## hexagonal Ti$_2$AlC [P6$_3$/mmc, #194], phosphorus hopping between interstitial positions, 2D migration within the (001) plane, highest saddle point, P with 3 Al + 2 Ti neighbours, host Al relaxed off-site
DFT (r2SCAN) results
nearest P–Al separation: 2.30 angstrom
nearest P–Ti separation: 2.54 angstrom
off-center displacement of P from the vacancy at the nearest ideal Al site: 0.62 angstrom
P jump distance: 3.06 angstrom

## a single Zr adatom at a B step (with a triangular microfacet) of Rh(111)
transition-state theory on RPBE with PBEsol's prefactor results
remark: the same calculation in r2SCAN+rVV10 missed its lab check on barriers
Γ$_{hop}$ per path for step descent at 25 °C: 0.0035 s⁻¹
Γ$_{hop}$ per path for step descent at 100 °C: 3.2 s⁻¹
Γ$_{hop}$ per path for step descent at 250 °C: 7700 s⁻¹
Γ$_{hop}$ per path for step descent at 400 °C: 580000 s⁻¹

## F_O in amorphous In-Ga-Zn-O (In:Ga:Zn = 1:1:2)
HISS results
remark: a learned potential made the glass; not checked against measurements; a lower hop is often missed; one hop doesn't show how mobile it is; the sites that gave a value needn't be typical
SD of the lowest hop barrier over sites, F hopping at charge +1: 0.46 eV

## bare MgO(100), ligand transfer O* + Hacnac → O-H* + acnac* (acnac = 4-iminopent-2-en-2-olate), which hands acnac to a top Mg atom (originally bonded to 5 O), 1.41 nm² cell
r2SCAN+rVV10 results
remark: not checked against measurements
E$_{ads}$ before reaction (negative = bound): -1.15 eV
energy change of reaction from isolated reactants to product, with the surface in its lowest-energy structure found: -1.00 eV

## amorphous Ga-Zn oxide (Ga:Zn = 2:1), O atom (bonded to 2 Ga and 1 Zn; 2.55 Å from the defect) at an O vacancy (charge +2; the missing O was bonded to 2 Ga and 1 Zn; nearest metals Ga at 2.1 Å, Zn at 2.1 Å, Ga at 2.5 Å, Zn at 2.8 Å and Ga at 3.1 Å)
HSE06 on r2SCAN geometries results
remark: such values missed their lab check; a learned potential made the glass; includes a lasting rearrangement of the glass
¹⁷O C_Q: 6.48 MHz

## adsorbate-free Al (111) facet, O atom (in C5H7CuO2; bonded to C and Cu) of the adsorbed product of the step Cu(acac)2 → Cu(acac)* + acac*, adsorbed at an areal density of 0.91/nm²
r2SCAN on r2SCAN+rVV10 geometries results
remark: the product may have lower forms
Bader charge on O in the ground state: -1.21 e
Bader charge of O with the core hole (hole charge included): -0.76 e
Bader electrons gained by the adsorbate upon core-hole creation (overestimates the charge transfer): 0.92

## monoclinic HfO$_2$ (101) twin boundary, N on O site, q = -1, areal solute density of 1 per 0.82 nm²
DFT (r2SCAN) results
remark: not checked against measurements; no finite-size charge correction
E$_{seg}$,min (from a substitutional site in bulk HfO$_2$, negative if bound): -0.20 eV

## gas-phase dissociative electron attachment e⁻ + HfH(NMe2)2 → HfH(NMe2) + NMe2⁻
r2SCAN-D4//ωB97X-D3(BJ) results
remark: not checked against measurements; the spin-orbit correction may lower a closed shell slightly too much
0 K thermochemical limit for the reaction: 3.65 eV

## SiO$_2$/4H-SiC(11$\bar{2}$0) interface with one nearby C atom replaced by Si, 3.8 Å into the 4H-SiC from interface 1, at a site bonded to 4 Si, Fermi level at the VBM of 4H-SiC, against Si and graphite
HISS results
remark: one site in one model; not checked against measurements
defect formation energy in charge state +2: 4.04 eV
defect formation energy in charge state +1: 3.95 eV
defect formation energy in charge state 0: 4.40 eV

## missing Si atom close to the SiO$_2$/Si(111) heterointerface, 0.7 Å into the Si from interface 2, at a site bonded to 1 O + 3 Si, Fermi level at the VBM of Si, against Si
DFT (r2SCAN) results
remark: one site in one model; not converged with the cell's size; not checked against measurements
defect formation energy in charge state 0: 3.28 eV

## Co(CH$_2$CHCH$_2$)(CO)$_3$ + TiCl$_4$ → CoCl(CO)$_3$ + Ti(CH$_2$CHCH$_2$)Cl$_3$ ligand-exchange transition state in the gas phase, step 1 of 2 along the singlet reaction coordinate
ωB97X-D3(BJ) results
Co–C distance (bond broken in the reaction): 2.01 angstrom
Mayer bond order for the cobalt–carbon bond that undergoes cleavage in the reaction: 0.92
Ti–Cl distance (bond broken in the reaction): 2.17 angstrom
Mayer bond order for the titanium–chlorine bond that undergoes cleavage in the reaction: 1.12
distance between the Co and Cl atoms that become bonded in the reaction: 3.23 angstrom
Mayer bond index of the Co-Cl bond that the reaction creates: 0.05

## OH-terminated α-cristobalite SiO$_2$(101) with 4.9 single Si-OH groups per nm², band of the antisymmetric deformation of CH3 bonded to N (11 modes per cell) at the reacting site after the step Mg-O-H* + Hf(NMe2)4 → Mg-O-Hf(NMe2)3* + HNMe2 (earlier: MgCp2 binds at O-H and loses Cp as CpH, then H2O replaces the grafted group's Cp with OH, releasing CpH), supercell cross-section 1.6 nm²
rev-vdW-DF2 results
remark: such values missed their lab check in r2SCAN+rVV10; the product may have lower forms
intensity-weighted band center in the harmonic approximation: 1438 cm⁻¹